Computed values

GGA-PBE run on hexagonal NbMoN2 (P63/mmc), substitutional Hf on the Nb site (Hf_Nb), 1 in 8 (remark: doubtful) finished: substitution energy E_sub = -0.65 eV
GGA-PBEsol run on ferroelectric LiTaO3, substitutional Ti on the Ta site (Ti_Ta), 1 in 8 finished: substitution energy E_sub = 2.42 eV
PW91 run on HfSSe (P-6m2), As substituting for Se, 1 in 8 (remark: doubtful: it includes the strain energy of another functional's geometry) finished: substitution energy E_sub = 1.80 eV
DFT-LDA run on tetragonal ZrOS, substitutional Sc on the Zr site (Sc_Zr), 1 in 8 (remark: doubtful: it includes the strain energy of another functional's geometry) finished: substitution energy E_sub = 0.97 eV
MACE-MPA-0 (machine-learned potential) run on monoclinic HfZr2GeO8 (Pm), substitutional Sc on the Zr site (Sc_Zr) (site 1 of 2), 1 in 4 (remark: doubtful) finished: substitution energy E_sub = 1.44 eV
GGA-PBEsol run on hexagonal diamond Sn (P63/mmc), Sb on a lattice site (Sb_Sn), 1 in 36 finished: substitution energy E_sub = 0.48 eV
r2SCAN+D4+SOC run on rhombohedral ordered Mg0.5Zn0.5O (R-3m), substitutional Ga on the Zn site (Ga_Zn), 1 in 8 (remark: doubtful: it includes the strain energy of another functional's geometry) finished: substitution energy E_sub = 1.47 eV
r2SCAN+D3(BJ) run on rhombohedral SiC (R-3m), substitutional As on the Si site (As_Si), 1 in 14 (remark: doubtful: it includes the strain energy of another functional's geometry) finished: substitution energy E_sub = 1.92 eV
PET-OMat-S (machine-learned potential) run on rhombohedral MgZnSi2O6 (R3), substitutional In on the Mg site (In_Mg), 1 in 4 finished: substitution energy E_sub = 5.01 eV
SCAN run on trigonal GaAl5Sb6 (P3m1), substitutional Si on the Al site (Si_Al) (site 1 of 5), 1 in 15 (remark: doubtful: it includes the strain energy of another functional's geometry) finished: substitution energy E_sub = 1.69 eV
rev-vdW-DF2 run on SnPb3Te4 (R3m), Bi substituting for Sn, 1 in 4 (remark: doubtful: it includes the strain energy of another functional's geometry) finished: substitution energy E_sub = 0.65 eV
GGA-PBE run on rhombohedral Ca2Si3C (R32), substitutional B on the C site (B_C), 1 in 4 finished: substitution energy E_sub = -1.16 eV
MS2 run on triclinic ordered GaTe0.75S0.25 (P1), substitutional Zn on the Ga site (Zn_Ga) (site 4 of 4), 1 in 16 (remark: doubtful: it includes the strain energy of another functional's geometry) finished: substitution energy E_sub = 0.75 eV
SCAN run on AgCuAl6 (Pmmm), Zn substituting for Cu, 1 in 4 (remark: doubtful: it includes the strain energy of another functional's geometry) finished: substitution energy E_sub = 0.37 eV
GGA-PBE run on cubic ordered Ta0.5Nb0.5Co2 (F-43m), substitutional Hf on the Ta site (Hf_Ta), 1 in 4 (remark: doubtful: it includes the strain energy of another functional's geometry) finished: substitution energy E_sub = -0.44 eV
DFT-LDA run on WSiGe (Cmmm), Sb substituting for Si, 1 in 12 finished: substitution energy E_sub = 2.04 eV